According to DFT-r2SCAN, LuNiF6 [R-3] (remark: doubtful: the cell isn't fully relaxed) has a magnetic moment of 0.38 μB/atom.
According to DFT-PBEsol, Sc2O [P-3m1] has a density of states within about 0.2 eV of the Fermi level of 0.873 states/eV per atom and a mean Fermi velocity of 2.480 10⁵ m/s.
At the PET-OMAD-S (machine-learned potential) level, MgZr₂Al [P4/mmm] shows a formation energy of -0.22 eV/atom.
According to PBEsol+U+D4, ZnHgS2 [P3m1] (remark: doubtful: the gap is so narrow that the bands may be inverted) has an electron effective mass of 0.06 m_e.